Computed values

## wurtzite ZnO (space group P6_3mc), diffusion of interstitial beryllium, path: the lowest for long-range travel within one plane, charge +2
DFT-r2SCAN results
remark: not checked against measurements
E_m(ΔV/V_0 = -1.5%, hydrostatic strain): 0.693 eV
E_m(ΔV/V_0 = +1.5%, hydrostatic strain): 0.771 eV
migration energy at -2% biaxial strain in the (001) plane: 0.768 eV
migration energy at +2% biaxial strain in the (001) plane: 0.725 eV
activation energy for migration in the most favorable orientation, uniaxially stressed along [100] to -1% strain: 0.725 eV
activation energy for migration in the most favorable orientation, uniaxially stressed along [100] to +1% strain: 0.708 eV

## gas-phase ion-pair formation e⁻ + Hmmp → CH3OCHC(CH3)2OH⁺ + H⁻ + e⁻, parent molecule: 1-methoxy-2-methyl-2-propanol
CCSD(T)//ωB97X-D3(BJ) results
remark: not checked against measurements
thermodynamic energy threshold E_thr at 0 K: 9.70 eV

## bare W(110), N atom (bonded to H, N and C, and to W of the surface) of intact adsorbed 1,2,4-triazole, coverage 0.88 per nm²
RPBE ΔSCF on r2SCAN+rVV10 geometries results
remark: its lab check passed, but had no case like this
E_B(N 1s) (E_F = 0, calibrated to one experimental line): 400.54 eV

## TMA on Si(111) terminated by one Cl per top-layer Si atom, 0.87 intact molecules per nm²
ωB97M-V//r2SCAN+rVV10 results
remark: not checked against measurements; counts from the monomer, though the vapour can be largely dimers; at best metastable, as a reacted form is lower in r2SCAN+rVV10
electronic adsorption energy ΔE_ads, exothermic negative: -0.42 eV

## the gas-phase reaction Al(CH3)ClF → AlCl + CH3F
optB88-vdW//PBE0-D3(BJ) results
remark: the same calculation in ωB97M-V missed its lab check on main-group barriers
activation enthalpy at 298 K (one step): 385.4 kJ/mol

## M-phase (P21/c) ZrO2 (-111) film with 4 layers of metal ions and vacuum on both sides, clean surface
HSE06 on r2SCAN+rVV10 geometries results
remark: this method missed its lab check; the k-mesh can miss a band edge
IE from the bulk valence band edge (two-face mean): 7.85 eV

## clean Mo(110), tetrakis(dimethylamido)hafnium adsorbed on a full inhibitor layer of butylphosphonic acid (bound by BuPO3H2 → PC4H10O3* + ½ H2; 5.9 per nm²), less one molecule per cell,, 1.54 nm² supercell, gas pressure 10 Pa
transition-state theory on optB88-vdW//r2SCAN+rVV10 results
remark: not checked against measurements; the reference layer relaxed to a lower form; with estimated vibrations
log10 of the equilibrium site occupancy (fraction of sites) by the intact molecule at 250 °C, neglecting reactions: -8.2

## clean (0001) surface of the α polymorph of Al2O3, reaction NH3 → NH2* + H* (dissociative adsorption), surface cell area 1.37 nm²
RPBE//r2SCAN+rVV10 results
remark: r2SCAN+rVV10 missed its lab check on barriers
activation energy from the adsorbed state: 0.96 eV
transition state energy with respect to the isolated reactants: -0.37 eV
barrier for the reverse reaction: 0.13 eV

## interstitial N2 in amorphous InGaZnO_x (In:Ga:Zn = 1:1:2), cavity-adjacent position occupied in the 0 charge state by molecular N2, both N atoms uncoordinated by metal, ε_F at the CBM, chemical potential taken from N2 gas
HSE06 (relaxed in HSE06) results
remark: a learned potential made the glass; not checked against measurements; without dispersion; one site in one model; includes a lasting rearrangement of the glass
formation energy in charge state 0: 1.42 eV

## the reaction CH3CCC(CH3)O* → CH3CCCCH3* + O* on Al/Ni-terminated NiAl(110)
harmonic transition-state theory on r2SCAN+rVV10//rev-vdW-DF2 results
remark: the same calculation in rev-vdW-DF2 missed its lab check on barriers
base-10 logarithm of the forward reaction rate constant in s⁻¹ at 200 °C: 4.4
base-10 logarithm of the forward reaction rate constant in s⁻¹ at 300 °C: 5.9
base-10 logarithm of the forward reaction rate constant in s⁻¹ at 400 °C: 6.9
log10 of the reverse reaction rate per site in s⁻¹ at unit coverages and 300 °C: 2.7
log10 of the reactive sticking coefficient at 300 °C: 0.0

## Sr3Ti2O7 in the Ruddlesden-Popper structure with 2 substitutional Hf on the Ti sublattice per 2-formula-unit cell, lowest arrangement found, stress-free, space group Cc, the ideal Ruddlesden-Popper cell's axes a ≤ b, single domain at 0 K and fixed strain
DFT-PBEsol results
remark: the same calculation in r2SCAN+rVV10 missed its lab check; the cell is polar, so this may be a frozen ferroelectric's response
average static dielectric constant: 37.7
static dielectric constant along a: 46.4
static permittivity ε_b: 46.4
c-axis static κ: 20.1

## zinc-blende ZnSe, hafnium atom occupying a zinc lattice site
DFT-HSE06 results
free-to-bound emission linewidth at 300 K (hole capture in charge state +1): 0.31 eV

## w-GaN:Sc with Sc at 12.5% of cation sites, cell and ions relaxed to zero stress, single Ga42Sc6N48 SQS cell
HSE06 on r2SCAN+rVV10 geometries results
remark: this method missed its lab check
calculated E_gap (counting any defect levels): 3.5 eV

## fluorinated β-Ga2O3(010) with 11.6×10¹⁴ F/cm², ligand transfer F* + AlCl(CH3)2 → CH3* + AlFCl(CH3), which hands CH3 to a top Ga atom (originally bonded to 3 F and 2 O), surface unit cell of 1.37 nm²
rev-vdW-DF2//r2SCAN+rVV10 results
remark: r2SCAN+rVV10 missed its lab check on barriers; a higher saddle may lie on the way; the saddle covers only a later part of the step; the saddle covers only part of the step; the saddle may be that of another motion; the surface is metastable, as it has a lower form
reverse barrier from the adsorbed products: 0.24 eV

## gas-phase dissociative electron attachment e⁻ + AsH(iPr) → As(iPr) + H⁻
PBE0-D3(BJ)//ωB97X-D3(BJ) results
remark: not checked against measurements
thermodynamic energy threshold E_thr at 0 K: 2.27 eV

## wurtzite GaN, interstitial oxygen atom, q = +1, S = 1/2, n_def = 1 × 10²⁰ cm⁻³, no scattering by free electrons or holes
HSE06 (partly with r2SCAN force constants) + T-matrix and Boltzmann transport results
remark: the same calculation in r2SCAN missed its lab check on dopants that give free carriers; the defect's scattering is probably a little low; leaves out scattering by the defect's spin or reorientation; from a small supercell, whose images affect the defect strongly
average phonon-defect scattering rate at 1 THz: 0.045 ns⁻¹
average phonon-defect scattering rate at 1.5 THz: 0.27 ns⁻¹
average phonon-defect scattering rate at 2 THz: 1.1 ns⁻¹
average phonon-defect scattering rate at 3 THz: 13 ns⁻¹
average phonon-defect scattering rate at 4 THz: 81 ns⁻¹
average phonon-defect scattering rate at 6 THz: 45 ns⁻¹

## Al vacancy in the terminating Al layer of C2/m CuAl(11-1), most stable displacive 1×1 reconstruction found, indexed in the β = 125° cell
PBEsol + transition-state theory with r2SCAN vibrations results
remark: the same calculation in r2SCAN missed its lab check on pure metals' adatoms; its lowest form is Al vacancy plus Al on Cu's site plus Cu on Al's site; another, rearranged cut of this plane is lower; this form of the face wouldn't be stable in equilibrium; the path runs obliquely to this direction
decimal logarithm of the defect diffusivity in cm²/s for surface migration along [1-10] at 300 °C: -15.8
log10 of the surface diffusion coefficient for mass transport times layer thickness, δD_s in cm³/s, at 100 °C along [1-10] for the stoichiometric crystal: -35.8
log10 of the surface diffusion coefficient for mass transport times layer thickness, δD_s in cm³/s, at 300 °C along [1-10] for the stoichiometric crystal: -26.6
log10 of the surface diffusion coefficient for mass transport times layer thickness, δD_s in cm³/s, at 400 °C along [1-10] for the stoichiometric crystal: -24.0

## hydroxylated bixbyite In2O3(111), with 3.4 bridging OH per nm², reaction O-H* + ZnCl2 → O-ZnCl* + HCl (first ligand exchange), 1.78 nm² cell
RPBE//r2SCAN+rVV10 results
remark: r2SCAN+rVV10 missed its lab check on barriers
activation energy from the adsorbed state: 1.52 eV
transition state energy with respect to the isolated reactants: 0.60 eV
E_a,rev (from an intermediate): 0.21 eV
E_a,overall incl. desorption (largest energy increase from any state to a later one): 1.52 eV

## loss of one H atom from adsorbed SiH2F to the surface, forming SiHF* and H*, on Si-terminated Mo5Si3(110)
rev-vdW-DF2 results
remark: not checked against measurements
energy of reaction with all species adsorbed separately: -0.02 eV

## amorphous InGaZnO4 of low density (5.53 g/cm³), In atom (bonded to 5 O at 2.01 to 2.21 Å), defect-free, quenched sample 7
DFT-r2SCAN results
remark: such values missed their lab check, which had only other elements; a learned potential made the glass
QCC C_Q for In-115: 97 MHz
η_Q: 0.57

## HfO2 (space group Pca2_1), interstitial potassium atom
DFT-r2SCAN results
Bader charge of the K atom in charge state +1: 0.71 e

## gaseous WH2Cl4, name: tetrachlorodihydridotungsten
ωB97M-V//ωB97X-D3(BJ) results
proportion of Cl 3p character in the vertically ionised molecular orbital: 55 %
proportion of H 1s character in the vertically ionised molecular orbital: 25 %
proportion of W 5d character in the vertically ionised molecular orbital: 19 %
rms radius of the orbital vacated by ionization without geometry relaxation: 2.1 angstrom

## anatase TiO2 with 2 In for Ti and 2 interstitial H in 8 formula units, lowest arrangement found, stress-free, space group P1
DD-PBE0 on r2SCAN+rVV10 geometries results
remark: not checked against measurements
calculated E_gap: 3.7 eV

## Si0.5Ge0.5(100)-(2×1), with one H on each dimer atom, after adsorbing 1.6 O per nm², 1.23 nm² cell
r2SCAN+rVV10 results
remark: a rebuilt layer, which a real surface needn't reach; one random arrangement of the alloy; this method missed its lab check on level shifts
change in vacuum level on surface modification, aligned to the potential in the slab interior: 0.05 eV